Calculations on Mo3Si2 (space group P4/mbm) with LDA yield a density of states within about 0.2 eV of the Fermi level of 0.604 states/eV per atom.

Calculations on NiIrMnV (space group Pmmm) (-2% uniaxial strain parallel to [100]) with WC (remark: doubtful) yield a density of states within about 0.2 eV of the Fermi level of 0.904 states/eV per atom, a mean Fermi velocity of 3.046 10⁵ m/s, a spin polarisation near the Fermi level of 0.17 % and a largest spin moment on one atom of 2.368 μB.

With HSE06, we obtain for Heusler MgInPd2 a density of states within about 0.2 eV of the Fermi level of 0.310 states/eV per atom and a mean Fermi velocity of 11.66 10⁵ m/s.

With LDA, we obtain for MgNiO2 (space group I41/amd) (+1% biaxial strain in the (001) plane) (remark: not the ground state) a density of states within about 0.2 eV of the Fermi level of 0.482 states/eV per atom, a spin polarisation near the Fermi level of 16.62 % and a largest spin moment on one atom of 0.757 μB.

With r²SCAN, we obtain for Ir3Ru (space group Cmmm) a density of states within about 0.2 eV of the Fermi level of 0.860 states/eV per atom, a mean Fermi velocity of 6.801 10⁵ m/s, a Drude plasma energy (mean over directions) of 9.917 eV, a resistivity times mean free path, ρλ (mean over directions) of 4.035 10⁻¹⁶ Ω m² and an energy relative to the I4/mmm structure of 6.40 meV/atom.

Calculations on Sn5GeSi3C (space group Cm) ((001) plane strained biaxially by -3%) with PBEsol yield a density of states within about 0.2 eV of the Fermi level of 0.072 states/eV per atom, an energy relative to the unstrained cell of 16.36 meV/atom and a mean in-plane stress, positive in tension of -3.633 GPa.

With PBEsol, we obtain for Ag4SnSb (space group P4mm) a density of states within about 0.2 eV of the Fermi level of 0.303 states/eV per atom, a shear modulus (Hill average) of 14.65 GPa, a Young's modulus (Hill average) of 41.64 GPa, an elastic constant C11 of 108.4 GPa, an elastic constant C12 of 69.99 GPa and an elastic constant C13 of 73.87 GPa.

Calculations on Cu6AlRh (space group P4/mmm) with r²SCAN (remark: doubtful) yield a density of states within about 0.2 eV of the Fermi level of 0.260 states/eV per atom.

With r²SCAN, we obtain for Zr4CN3 (space group R-3m) (at 9 GPa) a density of states within about 0.2 eV of the Fermi level of 0.285 states/eV per atom.

With r2SCAN+D3(BJ)-ATM, we obtain for Ag2PS4 (space group I-42m) a density of states within about 0.2 eV of the Fermi level of 0.431 states/eV per atom.

With WC, we obtain for ZnCu2Au (space group I-4m2) a density of states within about 0.2 eV of the Fermi level of 0.283 states/eV per atom and a mean Fermi velocity of 11.48 10⁵ m/s.

Calculations on Pb2GeSn (space group P3m1) with LDA yield a density of states within about 0.2 eV of the Fermi level of 0.213 states/eV per atom.

With HSE06, we obtain for In2AgZn (space group Pm) (on the lattice of Au2AgZn) a density of states within about 0.2 eV of the Fermi level of 0.315 states/eV per atom and a mean Fermi velocity of 10.92 10⁵ m/s.

With HSE12s, we obtain for Hg2Au2YMg (space group P-3m1) a density of states within about 0.2 eV of the Fermi level of 0.395 states/eV per atom.

With MS2, we obtain for InAgNa2Se2 (space group P-6m2) a density of states within about 0.2 eV of the Fermi level of 0.139 states/eV per atom.

With r2SCAN+rVV10, we obtain for GaAgPdHf (space group F-43m) a density of states within about 0.2 eV of the Fermi level of 0.334 states/eV per atom and a mean Fermi velocity of 5.789 10⁵ m/s.